We ran r²SCAN on W solute at the Σ5(310)[001] STGB in fcc Ir (one solute atom per 0.94 nm²) (remark: not checked against measurements) and found that its free-surface segregation energy from a substitutional site in bulk Ir (negative if bound) (solute at its most stable site on either fracture surface) is -0.31 eV.